The reaction O-Ga(NMe2)2* + NH3 → O-Ga(NH2)(NMe2)* + HNMe2 (co-reactant's ligand exchange; following O-H* + Ga(NMe2)3 → O-Ga(NMe2)2* + HNMe2; the grafted Ga is bonded to one O and one OH of the surface) on (101) surface of α-cristobalite SiO₂ with 4.9 Q³ silanols per nm² (slab area 1.63 nm² per cell) was studied in r2SCAN+rVV10 (remark: the saddle covers only a later part of the step; charges from the smooth valence density), where its Bader charge of the reacting O atom at the transition state equals -1.53 e and its Bader charge of the reacting Ga atom at the transition state equals 1.74 e.

Within r2SCAN+rVV10, the etch step HCl(g) → Cl (on 1 Al) + H (on 1 O), with the surface's O-Al and O-Al parted (HCl splitting its H-Cl bond, starting over Al and O) on amorphous Al₂O₃ with 7.2 × 10¹⁴ F atoms/cm² (supercell cross-section 1.11 nm²) (remark: one patch of a glass that a learned potential made; the surface is metastable, as it has a lower form; charges from the smooth valence density) is found to have a Bader charge of the reacting O atom at the transition state of -1.57 e, a Bader charge of the reacting Al atom at the transition state of 2.52 e, a Bader charge of the reacting Cl atom at the transition state of -0.55 e and a Bader charge of the reacting H atom at the transition state of 0.48 e.

The etch step *Mg + *OH + HF(g) → *Mg-F + H2O(g) (HF turning OH into H2O) on MgO(111) hydroxylated with 13.1 bridging OH nm⁻² (supercell cross-section 0.91 nm²) was studied in r2SCAN+rVV10 (remark: the saddle may be that of another motion; charges from the smooth valence density), where its Bader charge of the reacting O atom at the transition state equals -1.34 e, its Bader charge of the reacting F atom at the transition state equals -0.83 e and its Bader charge of the reacting H atom at the transition state equals 0.69 e.

Within r2SCAN+rVV10, the etch step *SnF2 + HCl(g) → *SnF2-Cl + H (on 1 O) (HCl splitting its H-Cl bond) on fluorinated rutile SnO2(110), with 4.7 terminal F and 4.7 bridging F per nm² (at a site with one Sn that starts bonded to O at 2.02, O at 2.02, O at 2.03, O at 2.03, F at 2.08 and F at 2.08 Å, 1.29 nm² cell) (remark: sensitive to the slab's thickness; charges from the smooth valence density) is found to have a Bader charge of the reacting O atom at the transition state of -1.27 e, a Bader charge of the reacting Sn atom at the transition state of 2.55 e, a Bader charge of the reacting Cl atom at the transition state of -0.44 e and a Bader charge of the reacting H atom at the transition state of 0.57 e.